Calculated properties

We ran HSE06 at r²SCAN's lattice on an Al substitutional on Ga paired with a Ga vacancy in wurtzite gallium(III) nitride (charge -3, C1 symmetry) and found that its shortest Al–N bond length at the defect is 1.795 Å.